Calculated properties

crystal, symmetry, case, theory, band gap by G0W0 from r2SCAN with spin-orbit coupling [eV], splitting of the conduction edge between the spins by G0W0 from r2SCAN with spin-orbit coupling [eV], margin from the conduction edge up to the lowest empty d level by G0W0 from r2SCAN with spin-orbit coupling [eV]
CuCrO2, R-3m, start: r²SCAN, spin-polarised G0W0@r2SCAN (with PBEsol+U's spin-orbit coupling added), 2.66, 0.00, 0.00
Mg₄VO₅, I4/m, start: r²SCAN, spin-polarised G0W0@r2SCAN (with r2SCAN+U's spin-orbit coupling added), 3.56, 0.00, 1.60
NiMnF₆, R3̄, start: r²SCAN, spin-polarised G0W0@r2SCAN (with r2SCAN+U's spin-orbit coupling added), 3.82, 0.38, 0.00